Calculated properties

r²SCAN+rVV10 gives Zn incorporated on the Bi sublattice in α-Bi2Te3 a Bader charge of the Zn atom in charge state -1 of 0.56 e.